DFT results

When 2H-NbS2 is calculated with r²SCAN+rVV10, the rigidity modulus is 33 GPa and the tensile modulus is 81 GPa. We ran r²SCAN (on a learned potential's structures, which DFT didn't relax again where its forces were small, with any size correction from that potential's own relaxations) on orthorhombic O17 Si9 [No. 71] (ion: Cu, by: interstitial, directions: 1) and found that its interstitial Cu migration barrier along the lowest-energy path is 0.95 eV. When LiWAsO6 [P42nm] is calculated with r2SCAN meta-GGA, the mass density is 6.68 g cm⁻³, the decomposition energy ΔEd (compound minus competing phases) is 77 meV/atom and the cohesive energy is 5.18 eV per atom. We ran r2SCAN meta-GGA on the orthorhombic Au4 Ba1 Cs2(001) surface [No. 71] and found that its surface energy γ is 0.06 J/m². We ran r2SCAN meta-GGA on the cubic As1 Mo3(100) surface [No. 223] and found that its surface energy γ is 1.83 J/m². When tetragonal As2 Ba1 Sn1 [No. 140] is calculated with r²SCAN+rVV10, the computed Eg is 0.00 eV. When BaIr2Al9 [P6/mmm] is calculated with r2SCAN meta-GGA, the rigidity modulus is 61 GPa and the tensile modulus is 150 GPa. When the tetragonal Au3 Sb4 Sm2 Y1(110) surface [No. 122] is calculated with the study of adsorption in HSE06+D4 (starting from r²SCAN's structures), the CO adsorption energy (HSE06+D4) is -0.82 eV. When rhombohedral Hf1 Lu2 Mg1 O6 [No. 148] is calculated with HSE06 hybrid DFT, the computed smallest direct band-gap energy Eg,dir is 6.18 eV. We ran r2SCAN meta-GGA on Cu7GaAl6O14 [C2/m] and found that its compression modulus is 186 GPa. When orthorhombic Os2 Si2 Zr1 [No. 61] is calculated with r2SCAN meta-GGA, the computed Eg is 0.00 eV. When orthorhombic In6 Ir1 Rh1 [No. 65] is calculated with r2SCAN meta-GGA, the total magnetic moment per atom is 0.00 Bohr magnetons per atom. When (NO2)7Pd(NO)(PF6)8 [Cm] is calculated with HSE06+D3, the total magnetic moment per atom is 0.00 Bohr magnetons per atom. When the tetragonal Ba2 Ir5 Pd3 Sc8(001) surface [No. 139] is calculated with DFT (PBEsol), the surface energy γ is 0.22 J/m². We ran r2SCAN meta-GGA on orthorhombic Ga2 S3 [No. 44] and found that its mass density is 3.57 g cm⁻³ and its cohesive energy is 3.70 eV per atom. When Ga2 S3 (Cc) is measured, the cohesive energy is 3.92 eV per atom (heats of formation). When Ga2 S3 (monoclinic, wurtzite superstructure, Cc) is measured, the density is 3.77 g/cm³. When Ag2Nb2WO8F2 [Aem2] is calculated with r²SCAN+rVV10, the total magnetic moment per atom is 0.00 Bohr magnetons per atom.